Calculated properties

amorphous SiO2 slab bearing 4.1 OH per square nanometer of surface, band of the bend of OH bonded to Si (mixed with the motion of the slab's own bonds; the 3rd highest in wavenumber of 3 such; one mode per cell) at the reacting site after the step O-H* + O-MoCl4* → (O)2MoCl3* + HCl (earlier: MoCl5 binds at O-H and loses Cl as HCl), in-plane cell area of 1.5 nm² by rev-vdW-DF2 (remark: not checked against measurements; one small patch, and a learned potential made the glass; another conformer than in r2SCAN+rVV10; the product may have lower forms) => infrared intensity per cell for polarization perpendicular to the surface 2.9 km/mol